Computed values

DFT-HSE06 run on HgZn3Se2Te2 (space group Cm) finished: E_form = -0.60 eV/atom
DFT-PBEsol run on MoW2N3 (space group No. 8) finished: E_form = -0.37 eV/atom
HSE06+D3(BJ) run on I8BrCl3 (space group P1) finished: E_form = -0.45 eV/atom
DFT-PBEsol run on Be2Zn3S4Se (space group No. 119) finished: E_form = -0.86 eV/atom